CuTaGe in #194 by PET-OMat-S (machine-learned potential) -> lowest zone-center optical phonon frequency (negative if imaginary) -31.92 1/cm
YLi2RbCl6 in #148 by DFT (PBEsol) -> bulk modulus 16 GPa